First-principles data

| compound | case | method | remark | precursor-state adsorption energy before reaction (negative = bound) [eV] | reaction energy from separated reactants to product [eV] |
|---|---|---|---|---|---|
| hydrogen-passivated (2×1) reconstruction of the silicon (001) surface, outside the reaction site | reaction SiHCl3(g) → SiHCl2* + Cl* (dissociative adsorption; SiHCl2 goes to the Sn atom and Cl to the Si atom) at the two atoms of one dimer (bare Si and bare Sn), 2.36 nm² slab cell | r²SCAN+rVV10 | not checked against measurements | -0.40 | -1.86 |